First-principles data

SnGeBi₂Sb₂Te₈ (C2/m, monoclinic)
functional: LDA
remark: doubtful: it includes the strain energy of another functional's geometry
ΔE_mix vs. C2/m SnBiSbTe₄ and C2/m GeBiSbTe₄: 1.097 meV atom⁻¹